Computed values

Q: What does r2SCAN+rVV10 give for BaCu2SnTe4 (P3121) (temperature: 300)?
A: The maximum directional lattice thermal conductivity at 300 K from the Boltzmann transport equation with r2SCAN is 0.76 W m-1 K-1, the isotropic average of the lattice thermal conductivity tensor at 300 K without isotopic disorder (phonon Boltzmann equation, r2SCAN meta-GGA) is 0.73 W m-1 K-1, the four-phonon scattering rate of heat-carrying phonons normalized to their total rate at 300 K (Boltzmann equation, r2SCAN functional) is 11.7 %, the mean free path above which phonons carry half of the heat at 300 K (Boltzmann transport, r²SCAN) is 39.3 nm, the a-axis lattice thermal conductivity at 300 K (r2SCAN, phonon BTE) is 0.70 W m-1 K-1 and the lattice thermal conductivity along the b axis at 300 K (BTE, r2SCAN) is 0.70 W m-1 K-1.